First-principles data

TiRuIrIn [F-43m] by r2SCAN -> VRH Poisson's ratio 0.292, longitudinal wave speed cL in a polycrystal 5.498 km s⁻¹, shear sound speed (polycrystalline) 2.982 km s⁻¹, θD from elastic constants 397.0 K
rock-salt burnt lime [Fm-3m], shear strain of +4.5% between the [110] and [001] directions by optB86b-vdW -> strain energy Es 6.566 meV/atom, shear stress τ 3.384 GPa
VGeP [P4/nmm], same cell size and shape as TaGeP by HISS -> lowest optical phonon frequency at Γ (imaginary shown as negative) 84.13 cm⁻¹
MgB2GeN4 [I-42m], under uniaxial strain of -1.2% in the [100] direction by r2SCAN -> strain energy Es 0.986 meV/atom, σ (uniaxial, tension positive) -3.073 GPa